Calculated properties

## wurtzite GaN, Mn atom occupying a Ga lattice site neighboring a native N interstitial ($\mathrm{Mn_{Ga}}$–$\mathrm{N_{i}}$), charge state 0, total spin 5/2, approximate point group C1
HSE06 results
remark: a state with opposed spins is lower; not HSE06's ground state
N↑ − N↓ summed over all Ga atoms: 0.14 electrons
N↑ − N↓ summed over all Mn atoms: 3.90 electrons
N↑ − N↓ summed over all N atoms: 0.96 electrons

## cubic GaP, Zn atom occupying a Ga lattice site neighboring a P-site vacancy ($\mathrm{Zn_{Ga}}$–$\mathrm{V_{P}}$), spin-1/2 defect with charge +1 in a roughly C_3v configuration
DD-PBE0 on HSE06 geometries results
remark: this charge is never the stable one
N↑ − N↓ summed over all Ga atoms: 0.71 electrons
N↑ − N↓ summed over all P atoms: 0.24 electrons
N↑ − N↓ summed over all Zn atoms: 0.05 electrons

## monoclinic Ga$_2$O$_3$, Ge atom occupying a Ga lattice site neighboring a native O interstitial ($\mathrm{Ge_{Ga}}$–$\mathrm{O_{i}}$), 0 charge state, spin-1/2, at the Ga site with 4 O neighbors at an average distance of 1.84 Å, near-C1 symmetry
r²SCAN on HSE06 geometries results
remark: this charge is never the stable one
N↑ − N↓ summed over all Ga atoms: -0.01 electrons
N↑ − N↓ summed over all Ge atoms: 0.00 electrons
N↑ − N↓ summed over all O atoms: 1.01 electrons

## indium gallium zinc oxide InGaZnO$_4$ (P2/m), W atom occupying an In lattice site neighboring an In-site vacancy ($\mathrm{W_{In}}$–$\mathrm{V_{In}}$), ordered rows of Ga and Zn, defect charge -1, electron spin 1/2, sites: In (6 O neighbours, avg. 2.19 Å) and In (6 O neighbours, avg. 2.19 Å), symmetry ≈ C1
HSE06 results
remark: sensitive to the k-mesh
N↑ − N↓ summed over all Ga atoms: 0.01 electrons
N↑ − N↓ summed over all In atoms: 0.04 electrons
N↑ − N↓ summed over all O atoms: 0.18 electrons
N↑ − N↓ summed over all W atoms: 0.77 electrons
N↑ − N↓ summed over all Zn atoms: 0.00 electrons